First-principles data

Calculations on Bi₂RhLa (space group P4/nmm) with r2SCAN+rVV10 yield a site moments (Rh) of 0.42 μB.
Calculations on Mo₂NpNaO₈ (space group I-4) with r2SCAN+U yield a site moments (Np) of 3.45 μB.
Calculations on RbNiU2S4 (space group Cmcm) with r²SCAN yield a site moments (Ni) of -0.24 μB and a site moments (U) of 2.23 μB.
With r²SCAN, we obtain for PtPd₄ (space group R-3m) a site moments (Pt) of 0.39 μB.
Calculations on Ce2Rh2Ga (space group C2/c) with r²SCAN yield a site moments (Ce) of 0.75 μB and a site moments (Rh) of -0.06 μB.
With r²SCAN, we obtain for Li2EuSi (space group Pmmn) a site moments (Eu) of 6.83 μB and a site moments (Si) of -0.10 μB.
Calculations on V2Fe (space group P-3m1) with r²SCAN yield a site moments (Fe) of 2.23 μB.
Calculations on V₃CrSe₈ (space group R-3m) with r2SCAN+rVV10 yield a site moments (Cr) of -2.52 μB and a site moments (V) of 1.09 μB.
With r2SCAN+rVV10, we obtain for C₂₂H₁₆Cl₂CuN₈O₈ (space group P-1) a site moments (Cu) of 0.65 μB.
With r2SCAN+U, we obtain for CeSO₅H (space group P2₁/c) a site moments (Ce) of 0.95 μB.
Calculations on AmV₂P₄O₁₄ (space group P-1) with r2SCAN+U yield a site moments (Am) of 6.01 μB.
Calculations on GaPtNi₂ (space group P4/mmm) with r²SCAN yield a site moments (Ni) of 0.51 μB and a site moments (Pt) of 0.11 μB.
Calculations on ScMn6Ge6 (space group Immm) with r²SCAN yield a site moments (Sc) of -0.32 μB.
With r²SCAN, we obtain for Ga₅Mn₂Ti (space group I4/mmm) a site moments (Ti) of -0.10 μB and a site moments (Mn) of 3.14 μB.
With r²SCAN, we obtain for MnMg₂SrN₄ (space group Pmn2₁) a site moments (Mn) of 0.88 μB.
Calculations on PdYSr₂O₆ (space group Fm-3m) with r²SCAN yield a site moments (Pd) of 0.33 μB and a site moments (O) of 0.10 μB.
With r²SCAN, we obtain for Mg₁₄CuCaO₁₆ (space group P4/mmm) a site moments (Cu) of 0.67 μB.
With r²SCAN, we obtain for Cr2MnFe (space group F-43m) a site moments (Mn) of 3.39 μB and a site moments (Fe) of -0.14 μB.
Calculations on Al₂ScY₂ (space group Immm) with r²SCAN yield a site moments (Y) of 0.16 μB, a site moments (Sc) of 0.16 μB and a site moments (Al) of -0.05 μB.
Calculations on FeCoGaAl (space group Pmmm) with r²SCAN yield a site moments (Fe) of 1.88 μB and a site moments (Co) of -1.05 μB.
With r²SCAN, we obtain for Co₁₀B₃Sb (space group Fm-3m) a site moments (B) of -0.09 μB.
Calculations on NbNaCsF₆ (space group P-31c) with r²SCAN yield a site moments (Nb) of 0.49 μB.
With r²SCAN, we obtain for AmNa₈Si₆O₁₈ (space group R-3m) a site moments (Am) of 4.58 μB.
Calculations on Mn₃AgO₈ (space group C2/m) with r2SCAN+U yield a site moments (Ag) of -0.33 μB.